Computed values

Task: estimate the r²SCAN + spin-orbit coupling result for holes in Cu2BeSnSe4 (I-4) (remark: The undoped crystal's own electrons and holes change the coefficient by 10 μV/K or more up to 10¹⁸ per cm³ at 600 K and up to 10¹⁹ at 900 K, and the second set's often at heavier doping and lower temperature too. Those values, of which some even have their sign reversed, hang on the gap, and on giving electrons and holes the same relaxation time. r2SCAN usually makes a gap too narrow. HSE06 gives these bands a gap of 1.12 eV).
Answer: thermoelectric power at 300 K and a carrier density of 1e+18 cm⁻³ 555 μV K⁻¹, thermoelectric power at 300 K and a carrier density of 1e+19 cm⁻³ 360 μV K⁻¹, thermoelectric power at 300 K and a carrier density of 1e+20 cm⁻³ 185 μV K⁻¹ and thermoelectric power at 300 K and a carrier density of 1e+21 cm⁻³ 73 μV K⁻¹

Q: What does r²SCAN+U give for B2 Mg1 Mn2 O6 (R-3)?
A: The specific heat at constant volume at 298 K is 0.716 J/g·K.